Q: What does r²SCAN give for O hopping between interstitial positions in zinc-blende cadmium(II) telluride (q = 0)?
A: The migration barrier (in all three dimensions) is 0.93 eV.

Q: What does HSE give for vacancy-assisted diffusion of substitutional Bi on Si sites in diamond-cubic elemental silicon (q = -1, unpaired electrons: 2) (remark: If the spin changes on the way, to 0 unpaired electrons, the barrier in r2SCAN could be as low as 1.65 eV; If the spin changes on the way, to 0 unpaired electrons, the barrier in HSE06 could be as low as 1.52 eV; this method missed its lab check)?
A: The migration barrier (in all three dimensions) is 1.90 eV.

Task: estimate the CCSD(T) embedded in RPA+ result for Li vacancy hopping in rock-salt lithium fluoride (q = -1).
Answer: migration barrier (one hop, over the shortest distance, 2.82 Å) 0.68 eV

Q: What does r²SCAN give for Br hopping between interstitial positions in β-trisilicon tetranitride (q = -1)?
A: The migration barrier (along [0 0 1]) is 0.03 eV.

Q: What does RPA+ on HSE06's orbitals give for Ag hopping between interstitial positions in orthorhombic disilicon dinitride oxide (q = 0, unpaired electrons: 1) (remark: The program warned of lost_moment; this method missed its lab check)?
A: The migration barrier (along [0 0 1]) is 0.50 eV.

Q: What does RPA+ on r2SCAN's orbitals give for vacancy-assisted diffusion of substitutional Sc on Al sites in θ-aluminium oxide (q = -3) (remark: this method missed its lab check)?
A: The migration barrier (along [0 1 0]) is 2.55 eV.

Task: estimate the r2SCAN on a learned potential's paths result for N migration by the vacancy mechanism in zeta-Mn2N (Pbcn) (path: the easiest).
Answer: migration barrier 1.43 eV

Task: estimate the RPA+ on r2SCAN's orbitals result for Fe hopping between interstitial positions in ordered ferroelectric hafnium zirconate (q = 0, unpaired electrons: 2) (remark: this method missed its lab check).
Answer: migration barrier (along [1 0 0]) 1.70 eV

Task: estimate the r²SCAN result for Ni migration by the interstitial mechanism in HfO2 (Pca21) (polar orthorhombic, charge 0).
Answer: migration barrier (along [0 0 1]) 0.94 eV, upper bound on the migration barrier (within the (0 1 0) plane) 1.34 eV and upper bound on the migration barrier (in all three dimensions) 2.32 eV

Q: What does r²SCAN give for Ti hopping between interstitial positions in diamond-cubic germanium (q = +1, unpaired electrons: 3)?
A: The migration barrier (in all three dimensions) is 1.24 eV.

Q: What does HSE give for Ti hopping between interstitial positions in hexagonal boron nitride (q = +2, unpaired electrons: 2) (remark: this method missed its lab check)?
A: The migration barrier (within the (0 0 1) plane) is 0.95 eV.

Q: What does CCSD(T) embedded in RPA+ give for Zn migration by the interstitial mechanism in Y2O3 (bixbyite, charge +2) (remark: this method missed its lab check)?
A: The migration barrier (in all three dimensions) is 0.78 eV.

Task: estimate the HSE result for Ti hopping between interstitial positions in monoclinic zirconium oxide (q = +2) (remark: If the spin changes on the way, to 2 unpaired electrons, the barrier in HSE06 could be as low as 2.35 eV; this method missed its lab check).
Answer: migration barrier (along [1 0 1]) 2.52 eV

Q: What does HSE give for Br hopping between interstitial positions in zinc-blende ZnS (q = -1)?
A: The migration barrier (in all three dimensions) is 0.38 eV.

Q: What does HSE give for Cr hopping between interstitial positions in wurtzite gallium mononitride (q = +3, unpaired electrons: 3) (remark: this method missed its lab check)?
A: The migration barrier (within the (0 0 1) plane) is 2.16 eV.

Q: What does r²SCAN give for H hopping between interstitial positions in rock-salt zirconium(III) nitride?
A: The migration barrier (in all three dimensions) is 1.34 eV.

Task: estimate the RPA+ on r2SCAN's orbitals result for Se migration by the vacancy mechanism in InP (zinc-blende, on P's site, paired with a vacancy of P, charge +2) (remark: The guest and the vacancy have formal charges of one sign, so they may repel, and be kept together only by the definition; this method missed its lab check).
Answer: migration barrier (in all three dimensions) 2.35 eV

Q: What does HSE give for In hopping between interstitial positions in bulk 2H-tungsten(IV) sulfide (q = +1) (remark: r2SCAN's barrier changed by -0.28 eV from the smaller supercell to the larger, so it may not be converged in the cell's size)?
A: The migration barrier (within the (0 0 1) plane) is 1.44 eV.

Task: estimate the CCSD(T) embedded in RPA+ result for B migration by the interstitial mechanism in YOF (rhombohedral, charge +3) (remark: In r2SCAN a form with the displaced host atom further from the guest, or the host further rearranged, lies up to 0.2 eV below the lowest compact form; In r2SCAN the search met a form with two or more host atoms on other elements' sites, 1.2 eV under the path's top; this method missed its lab check).
Answer: migration barrier (within the (0 0 1) plane) 1.01 eV

Task: estimate the HSE result for Cr hopping between interstitial positions in bulk 2H-molybdenum(IV) sulfide (q = +1, unpaired electrons: 5).
Answer: migration barrier (within the (0 0 1) plane) 0.56 eV

Q: What does HSE give for vanadium hopping between interstitial positions in bixbyite scandium(III) oxide (q = +2, unpaired electrons: 3)?
A: The migration barrier (in all three dimensions) is 2.28 eV.

Q: What does CCSD(T) embedded in RPA+ give for K vacancy hopping in rock-salt potassium bromide (q = -1)?
A: The migration barrier (one hop, over the shortest distance, 4.67 Å) is 0.68 eV.

Q: What does r²SCAN give for Br hopping between interstitial positions in ordered crystalline indium gallium zinc oxide (q = -1) (remark: r2SCAN's barrier changed by -0.40 eV from the smaller supercell to the larger, so it may not be converged in the cell's size; In r2SCAN another form that isn't compact lies up to 0.2 eV below the one that the barrier counts from)?
A: The migration barrier (along [0 1 0]) is 1.12 eV, the upper bound on the migration barrier (within the (0 0 1) plane) is 1.33 eV and the upper bound on the migration barrier (in all three dimensions) is 3.47 eV.

Q: What does HSE give for Sn hopping between interstitial positions in zircon-type hafnium(IV) silicate (q = 0) (remark: The lowest form's or the saddle's largest moves, in the smaller cell and then in HSE06, add up to over 0.8 Å, so HSE06's value is less sure)?
A: The migration barrier (along [0 0 1]) is 0.33 eV.